DFT-LDA run on (010)-oriented Ta₂VCN₂ surface [Amm2], 17.8 Å film finished: work function φ = 4.46 eV
vdW-DF2 run on (11-20)-oriented TiCoNi₂Al₂ surface [P3m1], 8.2 Å film finished: work function φ = 4.34 eV
r²SCAN+rVV10 run on ZrMoSe₂Te₂ [Pm], 2D sheet, 1 layer finished: work function φ = 5.00 eV
r²SCAN+SOC run on HfTaNbC3 [Imm2], (100) surface, 9.5 Å film finished: work function φ = 3.74 eV
PBE+D3(BJ) run on alpha-TiBr₃, 2D sheet, 2 layers finished: work function φ = 4.96 eV
DFT-LDA run on VCrP2Se8 [C2], sheet, 2 layers finished: work function φ = 5.17 eV
GGA-PBEsol run on (11-20)-oriented NbMoN₂ surface [P-6m2], 7.3 Å film finished: work function φ = 4.13 eV
rev-vdW-DF2 run on ScTaB2 [Pmn21], (100) surface, 9.4 Å film finished: work function φ = 3.82 eV
DFT-LDA run on ScN, (110) slab, about 10 Å thick, with Ta for the outermost Sc finished: work function φ = 4.37 eV
r2SCAN meta-GGA run on Y₂Ni₂Ge, (100) slab, about 8 Å thick (on the ordered crystal's own axes), with Co for the outermost Ni finished: work function φ = 3.47 eV
vdW-DF-cx run on HfSeTe [P3m1], 2D sheet, 1 layer finished: work function φ = 4.90 eV
GGA-PBEsol run on MgZnO2 [Cmmm], (010) surface, 11.8 Å film finished: work function φ = 4.68 eV
DFT-LDA run on (11-20)-oriented IrCo surface [R-3m], 7.8 Å film finished: work function φ = 4.96 eV
r²SCAN+rVV10 run on SnSiS₂Te₂ [Pm], 2D sheet, 1 layer (remark: doubtful) finished: work function φ = 5.24 eV
r²SCAN+rVV10 run on Bi₃SbTe₆, neutral Bi_Te (site 2 of 6) in a sheet, 20-atom cell (remark: doubtful) finished: work function φ = 5.02 eV
r2SCAN meta-GGA run on (100)-oriented HfSiSe surface [P4/nmm], 3.6 Å film finished: work function φ = 4.57 eV
GGA-PBEsol run on (11-20)-oriented ordered Hf₀.₅Zr₀.₅ surface [P-6m2], 8.0 Å film finished: work function φ = 3.17 eV
GGA-PBE run on Ni, (111) slab, about 10 Å thick, with Fe for the outermost Ni finished: work function φ = 5.06 eV
GGA-PBE run on TiSi, (100) slab, about 7 Å thick finished: work function φ = 3.92 eV
WC run on (110)-oriented rock-salt SnSe surface [Fm-3m], 10.5 Å film finished: work function φ = 4.02 eV; vs measured: SnSe (Pnma): work function = 3.9 eV
GGA-PBE run on AgCuAl₂, (110) slab, about 8 Å thick, with Au for the outermost Ag finished: work function φ = 4.30 eV
DFT-LDA run on (100)-oriented monoclinic NaNiO₂ surface, 7.5 Å film finished: work function φ = 5.55 eV
GGA-PBEsol run on (100)-oriented TaNbAsP surface [Imm2], 5.0 Å film finished: work function φ = 4.71 eV
LAK run on WSeS, As substituting for Se in a sheet, 25% As (remark: doubtful) finished: work function φ = 5.47 eV
r2SCAN meta-GGA run on Ta2Nb3WC6 [C2/m], (100) surface, 4.7 Å film finished: work function φ = 4.06 eV
GGA-PBE run on (100)-oriented AlSb surface [I-4m2], 21.7 Å film finished: work function φ = 4.17 eV; vs measured: AlSb (zincblende, F-43m): work function = 4.86 eV
optB88-vdW run on (11-20)-oriented NiFe surface [P-6m2], 7.4 Å film finished: work function φ = 3.99 eV
DFT-LDA run on AlTaTe₄ [P2/m], 2D sheet, 1 layer finished: work function φ = 5.17 eV
DFT-LDA run on WReS₃Te [P2₁/m], 2D sheet, 2 layers finished: work function φ = 4.05 eV
GGA-PBE run on orthorhombic NiGe [Pnma], (100) surface, 8.0 Å film finished: work function φ = 4.62 eV
rev-vdW-DF2 run on MoB₂, (11-20) slab, about 11 Å thick, with Nb for the outermost Mo finished: work function φ = 5.02 eV
r2SCAN meta-GGA run on (100)-oriented Ta₂WMo₂ surface [C2/m], 13.0 Å film finished: work function φ = 3.96 eV